First-principles data

Calculations on Ga$_{2}$PSb in #160 (-2.4% biaxial strain parallel to (0001)) with r2SCAN meta-GGA yield a lowest optical phonon frequency at Γ (imaginary shown as negative) of 40.51 cm^-1. Calculations on Cd$_{2}$SnPbPBi$_{3}$ in #1 (in the Cd$_{2}$SnPbPSb$_{3}$ lattice) with DFT (PBEsol) (remark: doubtful: the cells may differ in a second way, such as a distortion that only some of them made, so their differences needn't come from the stated change) yield a lowest optical phonon frequency at Γ (imaginary shown as negative) of 13.82 cm^-1. With r2SCAN meta-GGA, we obtain for cadmium germanium phosphide chalcopyrite (+1% biaxial strain parallel to (001), zero out-of-plane strain) a lowest optical phonon frequency at Γ (imaginary shown as negative) of 65.92 cm^-1. Calculations on Cu5Ga in Cmmm (-1% biaxial strain in the (001) plane) with HSE06 hybrid DFT yield a lowest optical phonon frequency at Γ (imaginary shown as negative) of 126.7 cm^-1. With DFT (PBEsol), we obtain for InGa$_{4}$P$_{5}$ in #160 a lowest optical phonon frequency at Γ (imaginary shown as negative) of 47.09 cm^-1. With SevenNet-0 (machine-learned potential), we obtain for hexagonal tungsten carbide in #187 a lowest optical phonon frequency at Γ (imaginary shown as negative) of 402.2 cm^-1. With r2SCAN meta-GGA, we obtain for Sr2Mn2OTe2F2 in I4/mmm (on the lattice of Sr2Mn2OSe2F2) a lowest optical phonon frequency at Γ (imaginary shown as negative) of 82.46 cm^-1. With r2SCAN meta-GGA, we obtain for BiSb$_{3}$O$_{8}$ in #5 (+3% biaxial strain parallel to (001), zero out-of-plane strain) a lowest optical phonon frequency at Γ (imaginary shown as negative) of 47.29 cm^-1, a mean high-frequency relative permittivity of 4.896 and a n$_{∞}$ (orientational average) of 2.213.